Calculated properties

With DD-RSH-CAM, we obtain for Ru incorporated on the Zr sublattice in TiZrPb$_{2}$O$_{6}$ [R3m] a Ru–O nearest-neighbour bond length for charge 0 of 1.86 angstrom, an off-center displacement of Ru (charge state 0) of 0.20 angstrom, a Ru–O nearest-neighbour bond length for charge -1 of 1.98 angstrom, an off-center displacement of Ru (charge state -1) of 0.19 angstrom, a Ru–O nearest-neighbour bond length for charge -2 of 2.11 angstrom and an off-center displacement of Ru (charge state -2) of 0.23 angstrom.